According to HSE06+D3(BJ), a Sb dopant on a Se site (SbSe) (site 1 of 2) in triclinic SeS₂ in P1 (1 of 12 replaced) has a calculated widest gap near the Fermi level of 1.447 eV, a calculated gap between filled and empty levels of 1.447 eV, a net spin moment of the cell of 1 μB and a largest spin moment on one atom of 0.379 μB. According to SevenNet-0 (machine-learned potential), hexagonal lithium niobium vanadium selenide Li₂NbVSe₄ in P6̄m2 has an elastic constant C44 of 19.89 GPa, a Poisson's ratio (Hill average) of 0.288, a longitudinal speed of sound in a polycrystal of 3.911 km/s, a transverse speed of sound in a polycrystal of 2.135 km/s and an elastic Debye temperature of 270.3 K. At the LDA level, orthorhombic scandium indium aluminum nitride ScIn₂AlN₄ in Amm2 shows a calculated widest gap near the Fermi level of 1.299 eV and a calculated gap between filled and empty levels of 1.299 eV. At the GGA-PBEsol level, a Si dopant on a Sb site (SiSb) (next to 1 Ga and 3 In) in monoclinic indium gallium aluminum antimonide In₃Ga₂AlSb₆ in Pm (1 of 12 replaced) shows a substitution energy of 0.84 eV. In the lab, undoped MgNa4Ge2Se6 (C2) shows a band gap of 2.53 eV. According to PBE0, a K dopant on a Na site (KNa) (site 4 of 4) in monoclinic MgNa₄Ge₂Se₆ in C2 (1 of 8 replaced) has a calculated widest gap near the Fermi level of 3.455 eV and a calculated gap between filled and empty levels of 3.455 eV. According to HSE, the (111) surface of Ra2Sn in Fm-3m (9.8 Å film) has an electron affinity of 1.99 eV. At the GGA-PBEsol level, a Pt dopant on a Cu site (PtCu) in cubic Mo₆IrCu intermetallic in Pm3̄ (1 of 4 replaced) shows a density of states within about 0.4 eV of the Fermi level of 0.981 states/eV per atom. At the GGA-PBEsol level, Ni3AuZn2 in P4/mmm shows a lowest optical phonon at the zone centre (negative if imaginary) of 92.01 cm⁻¹. According to MGGAC, an Au dopant on a Co site (AuCo) in cubic Ta₃Co intermetallic in Pm3̄n (1 of 8 replaced) has a density of states within about 0.4 eV of the Fermi level of 0.779 states/eV per atom. According to r²SCAN, a Mg dopant on a Zn site (MgZn) in orthorhombic ZnCd₂SSe₂ in Cmc2₁ (1 of 6 replaced) has a substitution energy of -1.30 eV. According to r²SCAN+D3(BJ), Nb2ReWSe8 in Cm has a calculated band gap of 0.00 eV. At the HISS level, Ca2Pt2Pd2P3 in I-4m2 shows a density of states within about 0.4 eV of the Fermi level of 0.235 states/eV per atom. According to GGA-PBEsol, triclinic GaAlZn₂Ag₂Te₆ in P1 has an energy of mixing from AgZnGaTe3 and AgZnAlTe3 in the Cm structure of 0.241 meV/atom. At the GGA-PBEsol level, orthorhombic Ir₂Ti₂SiGe in Pmn2₁ shows a density of states within about 0.4 eV of the Fermi level of 0.659 states/eV per atom and an energy of mixing from TiIrSi and TiIrGe in the Pnma structure of 2.476 meV/atom. According to GGA-PBEsol, tetragonal magnesium gold gallium selenide Mg₂AuGaSe₄ in I4̄2m has a bulk modulus of 57 GPa. At the HSE level, a Pb dopant on a Sn site (PbSn) in trigonal NiCuSn₂ intermetallic in P3̄m1 (1 of 18 replaced) shows a substitution energy of 0.51 eV.